{"compound": "Ge–O bond cleavage in Ge(OH)3-OSiH3 (a cluster model of SiGe oxide) by aqueous OH⁻", "system": "2 additional explicit water molecules, 1 M etchant, associative mechanism", "method": "r²SCAN-D4/SMD//B3LYP-D4", "remark": "this method missed its lab check", "Gibbs free energy barrier at 25 °C (largest rise from the reactants or any preceding minimum) [kJ/mol]": 28.5, "base-10 logarithm of the per-bond Eyring rate in s⁻¹ at 25 °C and an etchant concentration of 1 mol L⁻¹": 7.8}
{"compound": "monoclinic zirconia", "system": "pair made of niobium at the zirconium position and lanthanum at the zirconium position, charge state +1, total spin 1/2, approximate point group C1", "method": "r²SCAN on HSE06 geometries", "remark": "a lower, rearranged state exists", "total lanthanum spin population [electrons]": 0.02, "total niobium spin population [electrons]": 0.00, "total oxygen spin population [electrons]": 1.01, "total zirconium spin population [electrons]": -0.03}
{"compound": "amorphous indium-gallium oxide (1:5 In:Ga)", "system": "O atom (bonded to 1 In and 2 Ga at 1.82 to 2.23 Å), defect-free, melt-quenched sample 5", "method": "HSE06 on r²SCAN geometries", "remark": "such values missed their lab check; a learned potential made the glass", "¹⁷O quadrupole coupling C_Q (eQV_zz/h) [MHz]": 5.97}
{"compound": "Rh(111) (clean)", "system": "band of the symmetric C-H stretch of CH3 bonded to three Rh (one mode per cell) at the reacting site after the step InMe3 → InMe2* + Me*, 1.0 nm² supercell", "method": "r²SCAN+rVV10", "remark": "the product may have lower forms", "mean bond length ⟨r⟩ of the stretching bonds [Å]": 1.118, "longitudinal Cartesian force constant between the bonded atoms [eV/Å²]": 24.4}
{"compound": "clean (010) surface of β-Ga2O3", "system": "surface Ga atom (bonded to 3 O, and to O of the adsorbate; level with the adsorbate-free surface's top heavy atom; one of 2 alike) beside reacted H2O2 (split into O2 (on Ga) and 2 × H (on O)), surface coverage 0.73 nm⁻²", "method": "PBEsol ΔSCF on r²SCAN+rVV10 geometries", "remark": "its lab check passed, but had no case like this; the surface is metastable, as it has a lower form; other products may be lower", "Ga 2p3/2 core-level shift with respect to the substrate line [eV]": 0.32}
{"compound": "an O dangling bond (backed by three Hf) with added H near the interface of amorphous HfO2 on monolayer WS2", "system": "1.5 Å into the amorphous HfO2 from interface 2", "method": "r²SCAN+rVV10", "remark": "one site in one model; a lower structure may be missing; not checked against measurements", "binding energy (positive if bound) relative to interstitial H 5.6 Å into the amorphous HfO2 (Fermi level at the VBM of monolayer WS2) [eV]": 0.41, "binding energy (positive if bound) relative to interstitial H 5.6 Å into the amorphous HfO2 (Fermi level at mid-gap of monolayer WS2) [eV]": 0.41, "binding energy (positive if bound) relative to interstitial H 5.6 Å into the amorphous HfO2 (Fermi level at the CBM of monolayer WS2) [eV]": 0.41}
{"compound": "amorphous gallium-zinc oxide (1:1 Ga:Zn)", "system": "Ga atom (bonded to 4 O at 1.80 to 1.95 Å), defect-free, melt-quenched sample 8", "method": "HSE06 on r²SCAN geometries", "remark": "such values missed their lab check; a learned potential made the glass", "C_Q (e²qQ/h) of ⁷¹Ga [MHz]": -21.8}
{"compound": "orthorhombic hafnium oxide", "space_group": "Pca21", "system": "pair made of yttrium at the hafnium position and fluorine at the oxygen position, net charge +1, electron spin 1/2, host O site with 3 bonds to Hf averaging 2.10 Å, symmetry close to C1", "method": "HSE06", "remark": "the electron may be partly the host's own", "total fluorine spin population [electrons]": 0.00, "total hafnium spin population [electrons]": -0.04, "total oxygen spin population [electrons]": 1.04, "total yttrium spin population [electrons]": 0.00}